Compound; Space group; System; Method; Specific surface energy [J/m2]
orthorhombic TiNiSi; Pnma; (100) surface, 12.3 Å film; PET-OMat-S (machine-learned potential); 2.51